Crystal	Space group	Case	Functional	Nearest C–Al separation [Å]	Nearest C–Cu separation [Å]	Distance between the C atom and the closest Al site of the perfect lattice [Å]	C hop length [Å]
copper dialuminide	I4/mcm, No. 140	C hopping between interstitial positions, highest saddle point on the [001] migration path, C adjacent to 5 Al and 2 Cu	r2SCAN	1.95	2.27	1.59	1.72